Computed values

Mg2RhSb (space group Fm-3m); r²SCAN; share of sunlight that a flat surface absorbs: 30 %; plasmonic quality −ε1/ε2 at 800 nm: 0.72; reflectance at 800 nm: 74 %; transmittance of daylight through a film 10 nm thick: 32 %
PbZrCl₂ (space group P3̄m1, No. 164); r2SCAN+rVV10; share of sunlight that a flat surface absorbs: 52 %; plasmonic quality −ε1/ε2 at 1550 nm: 0.00; reflectance at 1550 nm: 40 %; contrast of the reflectance between polarisations at 1550 nm: 22 points
1T-silicon ditelluride (space group P3̄m1, No. 164); r2SCAN+rVV10; share of sunlight that a flat surface absorbs: 61 %; plasmonic quality −ε1/ε2 at 633 nm: 0.00; reflectance at 633 nm: 38 %
LuIrSi (space group Pnma, No. 62); r²SCAN; share of sunlight that a flat surface absorbs: 54 %; plasmonic quality −ε1/ε2 at 633 nm: 0.00; reflectance at 633 nm: 42 %; transmittance of daylight through a film 10 nm thick: 31 %
1T-NbTe2 (space group P-3m1); r2SCAN+rVV10; share of sunlight that a flat surface absorbs: 56 %; plasmonic quality −ε1/ε2 at 633 nm: 0.00; reflectance at 633 nm: 40 %
3R-tantalum carbosulfide; r²SCAN; share of sunlight that a flat surface absorbs: 62 %; plasmonic quality −ε1/ε2 at 633 nm: 0.00; reflectance at 633 nm: 38 %; transmittance of daylight through a film 10 nm thick: 33 %
ordered Sr₀.₅Ca₀.₅Pd (space group Fm3̄m, No. 225); r²SCAN; share of sunlight that a flat surface absorbs: 37 %; plasmonic quality −ε1/ε2 at 633 nm: 1.03; reflectance at 633 nm: 70 %; transmittance of daylight through a film 10 nm thick: 44 %
LiMg₃Pt₂ (space group Pn3̄m, No. 224); r2SCAN+rVV10; share of sunlight that a flat surface absorbs: 33 %; mean absorption of a small sphere in water from 400 to 700 nm: 22.3 μm² per μm³
Tl₂PbZr₂S₄ (space group P3̄m1, No. 164); r2SCAN+rVV10; share of sunlight that a flat surface absorbs: 46 %; plasmonic quality −ε1/ε2 at 633 nm: 0.42; reflectance at 633 nm: 46 %; transmittance of daylight through a film 10 nm thick: 55 %; contrast of the reflectance between polarisations at 633 nm: 42 points
Ba₂MgAl₃ (space group R3̄m, No. 166); r²SCAN; share of sunlight that a flat surface absorbs: 38 %; plasmonic quality −ε1/ε2 at 555 nm: 0.32; reflectance at 555 nm: 59 %; transmittance of daylight through a film 10 nm thick: 25 %; contrast of the reflectance between polarisations at 555 nm: 1 points; ratio of the second-greatest to the greatest of the three principal plasma energies: 1
C15 LuIr₂; r²SCAN; share of sunlight that a flat surface absorbs: 34 %; plasmonic quality −ε1/ε2 at 633 nm: 0.05; reflectance at 633 nm: 65 %; transmittance of daylight through a film 10 nm thick: 12 %; contrast of the reflectance between polarisations at 633 nm: 0 points; ratio of the second-greatest to the greatest of the three principal plasma energies: 1
Li2MgGa3 (space group I41/amd); r²SCAN; share of sunlight that a flat surface absorbs: 28 %; plasmonic quality −ε1/ε2 at 300 nm: 1.78; reflectance at 300 nm: 77 %; transmittance of daylight through a film 10 nm thick: 14 %; contrast of the reflectance between polarisations at 300 nm: 11 points